First-principles data

bare Ru(0001) versus methylated amorphous SiO2 (a model of SiOCH), with 2.8 Si-CH3 and 1.4 OH per nm², initial uptake of bis(ethylcyclopentadienyl)ruthenium after the inhibitor hexamethyldisilazane (100 Pa; a layer with a one-molecule gap in each cell wherever it stays, which leaves SiOCH with none), precursor pressure at the surface 10 Pa; transition-state theory on r2SCAN+rVV10 (no better than guessing on published processes) (remark: this method missed its lab check on sticking probabilities; first steps on ideal surfaces, not a film's selectivity; one patch of a glass that a learned potential made; the slab may have a lower form; this approach missed its lab check on selectivity; uptake on Ru(0001) may be too high; uptake on SiOCH may be too high); log10 of the uptake rate on Ru(0001) over that on SiOCH (250 °C) 18.6; log10 of the uptake rate on Ru(0001) over that on SiOCH (350 °C) 15.6